First-principles data

pair of neutral N and O atoms in vacuum, lowest electronic state found, relative to the separate atoms by scalar-relativistic PBE0 (remark: not checked against measurements) -> interatomic potential energy U(r) at r = 0.25 Å 865.7 eV, interatomic potential energy U(r) at r = 0.3 Å 600.0 eV, interatomic potential energy U(r) at r = 0.35 Å 428.0 eV, interatomic potential energy U(r) at r = 0.4 Å 303.2 eV, interatomic potential energy U(r) at r = 0.45 Å 212.5 eV, interatomic potential energy U(r) at r = 0.5 Å 147.3 eV
an isolated pair of neutral Na and Mo atoms, lowest electronic state found, relative to the separate atoms by scalar-relativistic r²SCAN (remark: not checked against measurements) -> interatomic potential energy U(r) at r = 0.2 Å 8701.8 eV, interatomic potential energy U(r) at r = 0.25 Å 5387.0 eV, interatomic potential energy U(r) at r = 0.3 Å 3507.5 eV, interatomic potential energy U(r) at r = 0.35 Å 2400.3 eV, interatomic potential energy U(r) at r = 0.4 Å 1715.7 eV, interatomic potential energy U(r) at r = 0.45 Å 1262.9 eV
an isolated pair of neutral K and As atoms, lowest electronic state found, relative to the separate atoms by scalar-relativistic Hartree-Fock (remark: not checked against measurements) -> interatomic potential energy U(r) at r = 1.8 Å 7.462 eV, interatomic potential energy U(r) at r = 2 Å 4.646 eV, interatomic potential energy U(r) at r = 2.2 Å 2.513 eV, interatomic potential energy U(r) at r = 2.4 Å 1.177 eV, interatomic potential energy U(r) at r = 2.6 Å 0.483 eV
pair of neutral Cu and As atoms in vacuum, lowest electronic state found, relative to the separate atoms by scalar-relativistic PBE0 (remark: not checked against measurements) -> interatomic potential energy U(r) at r = 2 Å -1.695 eV
pair of neutral O and Ar atoms in vacuum, lowest electronic state found, relative to the separate atoms by scalar-relativistic ωB97M-V (remark: not checked against measurements) -> interatomic potential energy U(r) at r = 0.8 Å 73.82 eV, interatomic potential energy U(r) at r = 0.9 Å 41.43 eV, interatomic potential energy U(r) at r = 1 Å 23.38 eV, interatomic potential energy U(r) at r = 1.1 Å 13.34 eV, interatomic potential energy U(r) at r = 1.2 Å 7.780 eV, interatomic potential energy U(r) at r = 1.3 Å 4.742 eV
an isolated pair of neutral Al and Mn atoms, lowest electronic state found, relative to the separate atoms by scalar-relativistic Hartree-Fock (remark: not checked against measurements) -> interatomic potential energy U(r) at r = 1 Å 66.99 eV, interatomic potential energy U(r) at r = 1.1 Å 44.39 eV, interatomic potential energy U(r) at r = 1.2 Å 30.00 eV, interatomic potential energy U(r) at r = 1.3 Å 20.90 eV, interatomic potential energy U(r) at r = 1.4 Å 14.98 eV, interatomic potential energy U(r) at r = 1.5 Å 10.95 eV
pair of neutral Li and Pd atoms in vacuum, lowest electronic state found, relative to the separate atoms by scalar-relativistic Hartree-Fock (remark: not checked against measurements) -> interatomic potential energy U(r) at r = 0.1 Å 9310.5 eV, interatomic potential energy U(r) at r = 0.125 Å 6411.0 eV, interatomic potential energy U(r) at r = 0.15 Å 4644.7 eV, interatomic potential energy U(r) at r = 0.2 Å 2735.2 eV, interatomic potential energy U(r) at r = 0.25 Å 1775.1 eV, interatomic potential energy U(r) at r = 0.3 Å 1195.9 eV
pair of neutral Rb and Cd atoms in vacuum, lowest electronic state found, relative to the separate atoms by scalar-relativistic r²SCAN (remark: not checked against measurements) -> interatomic potential energy U(r) at r = 0.7 Å 894.1 eV, interatomic potential energy U(r) at r = 0.8 Å 546.3 eV, interatomic potential energy U(r) at r = 0.9 Å 334.3 eV, interatomic potential energy U(r) at r = 1 Å 209.9 eV, interatomic potential energy U(r) at r = 1.1 Å 136.2 eV, interatomic potential energy U(r) at r = 1.2 Å 90.82 eV